DFT results

When an F atom (in F2Si; bonded to Si; one of 2 alike) of reacted SiF2 (inserted into a surface Si-O bond) on amorphous SiO₂ with 4.1 OH groups/nm² (coverage = 0.69/nm2) is calculated with HSE06 ΔSCF on r2SCAN+rVV10 geometries (remark: not checked against measurements; one small patch, and a learned potential made the glass; the surface is metastable, as it has a lower form; other products may be lower), the F 1s binding energy shift relative to F bonded to Si in gas-phase SiF₂ is -0.80 eV. We ran PBEsol ΔSCF on r2SCAN+rVV10 geometries on an F atom (bonded to Al of the surface) of reacted XeF2 (split into Xe (with no bond to the surface) and 2 × F (on Al)) on amorphous Al₂O₃ with 7.2 OH groups/nm² (coverage = 0.90/nm2) (remark: not checked against measurements; one small patch, and a learned potential made the glass; the surface is metastable, as it has a lower form; other products may be lower) and found that its F 1s binding energy shift relative to F bonded to Xe in gas-phase XeF₂ is -1.65 eV. When an F atom (in F5Mo; bonded to Mo; one of 3 alike) of reacted MoF6 (split into F5Mo (on Hf and O) and F (on Hf)) on pristine monoclinic HfO₂(1̄11) (coverage = 0.76/nm2) is calculated with r2SCAN ΔSCF on r2SCAN+rVV10 geometries (remark: not checked against measurements; other products may be lower; less sure, as electrons probably drifted into a level that the hole pulls down), the F 1s binding energy shift relative to F bonded to Mo in gas-phase MoF₆ is -2.81 eV and the final-state component ΔE_final of the F 1s shift from F bonded to Mo in MoF₆ gas is -1.53 eV.